Calculated properties

FePt2Ni (space group I-4m2, No. 119) / r2SCAN / net magnetization: 1.19 μB per atom
Li2RuBr6 (space group P-31m, No. 162), atomically thin sheet, 1 layer thick / r2SCAN+D3(BJ) / net magnetization: 0.22 μB per atom
CaSb2F12 (space group C2), sheet, 1 layer / HSEsol / electron affinity: 5.06 eV
Mg2Ga (space group P31m, No. 157), neutral Mg vacancy (13-fold site), supercell size: 54 atoms, chemical potential limit: Ga-rich / PBEsol / ΔEf: 0.78 eV
SnGe3O8 (space group C2/m, No. 12), substitutional Fe impurity at the Ge site (site 2 of 2), 1/9 substitution / r2SCAN / calculated largest energy gap near the Fermi level: 0.774 eV / calculated E_LUMO − E_HOMO: 0.774 eV
chalcopyrite copper gallium selenide / DD-r2SCANH / calculated largest energy gap near the Fermi level: 1.258 eV / calculated E_LUMO − E_HOMO: 1.258 eV [observed: band gap 1.64 eV]
Na2TlBiI6 (space group R3, No. 146), neutral H at an interstitial site, supercell of 30 atoms / r2SCAN+D3(BJ) / net spin magnetisation per cell: 1 μB / largest atomic spin magnetic moment: 0.441 μB
WCl3Br (space group C2/m, No. 12), substitutional I impurity at the Br site, 1/6 substitution / optB88-vdW (remark: doubtful: it includes the strain energy of another functional's geometry) / ΔE_sub: 0.46 eV
Zr2V3Ru (space group P63/mmc), (10-10) surface, 9.0 Å film / r2SCAN / average nearest-neighbor distance ⟨dNN⟩: 2.636 Å / film thickness t from the outermost nuclear positions: 7.463 Å / minimum interatomic distance: 2.450 Å
Ta2VFe3 (space group P6_3/mmc, No. 194), (10-10)-oriented surface, film 12.6 angstroms in thickness / PBEsol / E_vac − EF: 4.40 eV
Sc6ZnSb2 (space group P-62m, No. 189) / PBEsol / mean density of states in a window of roughly ±0.4 eV centred on EF: 1.309 states/eV per atom / Hill-averaged shear modulus GH: 47.92 GPa / Young's modulus (Voigt–Reuss–Hill average): 119.3 GPa / elastic stiffness coefficient c11: 147.0 GPa / elastic stiffness coefficient c12: 55.68 GPa / elastic stiffness coefficient c13: 48.70 GPa
InGa4Al2As7 (space group R3m, No. 160), neutral As vacancy (site 2 of 7), 42-atom cell, μi = μi(pure element) / PET-OMat-S+D3(BJ) (machine-learned potential) / ΔEf: 3.61 eV
LaFeAl4 (space group Pmma, No. 51), substitutional Zn impurity at the Al site (next to 6 Al, 2 Fe and 4 La), 1/16 substitution / r2SCAN / ΔE_sub: 0.62 eV
Cu4ZnAl (space group C2/m, No. 12) / MACE-MPA-0 (machine-learned potential) / E_form: -0.14 eV/atom
Ca3Ag2Ge4 (space group C2/m, No. 12), (010)-oriented surface, film 8.7 angstroms in thickness / BEEF-vdW / mean density of states in a window of roughly ±0.2 eV centred on EF: 0.498 states/eV per atom
SrMgPdGe2 (space group I-4m2, No. 119) / AM05 / mean density of states in a window of roughly ±0.4 eV centred on EF: 0.379 states/eV per atom